{"compound": "gaseous SnFI2", "system": "name: fluorodiiodotin", "method": "binary-encounter-Bethe (BEB) theory on G0W0 levels//ωB97X-D3(BJ)", "remark": "this method missed its lab check", "maximum total electron ionization cross section σ_max [Å²]": 15.4}
{"compound": "gaseous Ru(chd)(CO)", "system": "name: carbonyl(1,3-cyclohexadiene)ruthenium", "method": "binary-encounter-Bethe (BEB) theory on G0W0 levels//ωB97X-D3(BJ)", "remark": "not checked against measurements", "maximum total electron ionization cross section σ_max [Å²]": 26.6, "energy of the electron-impact ionisation cross-section maximum [eV]": 72}
{"compound": "gaseous RuCp(allyl)(CO)", "system": "name: (allyl)(carbonyl)(cyclopentadienyl)ruthenium", "method": "binary-encounter-Bethe (BEB) theory on G0W0 levels//ωB97X-D3(BJ)", "remark": "not checked against measurements", "maximum total electron ionization cross section σ_max [Å²]": 30.2, "energy of the electron-impact ionisation cross-section maximum [eV]": 74}
{"compound": "gaseous Ga(SH)3", "system": "name: tris(sulfanyl)gallium", "method": "binary-encounter-Bethe (BEB) theory on Hartree-Fock orbitals with an ωB97M-V threshold", "remark": "this method missed its lab check", "maximum total electron ionization cross section σ_max [Å²]": 14.3}
{"compound": "gaseous Ca(allyl)", "system": "name: (allyl)calcium", "method": "binary-encounter-Bethe (BEB) theory on Hartree-Fock orbitals with an ωB97M-V threshold", "remark": "this method missed its lab check", "maximum total electron ionization cross section σ_max [Å²]": 12.7}
{"compound": "gaseous GaMe3(SMe2)", "system": "name: (dimethyl sulfide)trimethylgallium", "method": "binary-encounter-Bethe (BEB) theory on Hartree-Fock orbitals with an ωB97M-V threshold", "remark": "this method missed its lab check", "maximum total electron ionization cross section σ_max [Å²]": 21.7}
{"compound": "gaseous SiMe3(OtBu)", "system": "name: (tert-butoxy)trimethylsilane", "method": "binary-encounter-Bethe (BEB) theory on G0W0 levels//ωB97X-D3(BJ)", "remark": "this method missed its lab check", "maximum total electron ionization cross section σ_max [Å²]": 26.3}
{"compound": "gaseous PH(OMe)", "system": "name: hydrido(methoxo)phosphorus", "method": "binary-encounter-Bethe (BEB) theory on G0W0 levels//ωB97X-D3(BJ)", "remark": "this method missed its lab check", "maximum total electron ionization cross section σ_max [Å²]": 8.70}